Simulation summary

compound & space group & system & method & remark & result \\
\hline
monoclinic WMoO$_{6}$ & P2$_{1}$/c, #14 & interstitial Cu atom ($\mathrm{Cu_{i}}$) & r2SCAN+U & may include the filling of a band & binding energy of one added Cu atom -0.71 eV \\
rhombohedral Mg$_{2}$Sc$_{7}$InTiTe$_{14}$Se$_{2}$ & R3m, #160 & interstitial Cu atom ($\mathrm{Cu_{i}}$) & r2SCAN & in a cell of 27 atoms, may include the filling of a band & binding energy of one added Cu atom -0.03 eV \\
Ga2Al4CrV4SiO24 & P1 & interstitial Cu & r2SCAN & - & binding energy of one added Cu atom -0.31 eV; volume that one added Cu atom takes up -2.4 Å³; change of the cell's net moment with one Cu atom added 1 μB \\
monoclinic Mg$_{6}$Ti$_{9}$N$_{16}$ & P2/m, #10 & interstitial Cu atom ($\mathrm{Cu_{i}}$) & r2SCAN & may include the filling of a band & binding energy of one added Cu atom 0.24 eV \\
cinnabar-type HgTe & - & interstitial Cu atom ($\mathrm{Cu_{i}}$) & r2SCAN+rVV10 & may include the filling of a band & binding energy of one added Cu atom -1.11 eV \\
monoclinic CaV$_{2}$O$_{6}$ & C2/m, #12 & interstitial Cu atom ($\mathrm{Cu_{i}}$) & r2SCAN & - & binding energy of one added Cu atom -0.93 eV; volume that one added Cu atom takes up 25.6 Å³; change of the cell's net moment with one Cu atom added 1 μB \\
monoclinic Cd$_{14}$SnSe$_{16}$ & Cm, #8 & interstitial Cu atom ($\mathrm{Cu_{i}}$) & r2SCAN & may include the filling of a band & binding energy of one added Cu atom 0.12 eV \\
orthorhombic Mg$_{2}$TiSn$_{2}$Se$_{8}$ & P2$_{1}$2$_{1}$2$_{1}$, #19 & interstitial Cu atom ($\mathrm{Cu_{i}}$) & r2SCAN & may include the filling of a band & binding energy of one added Cu atom 0.30 eV \\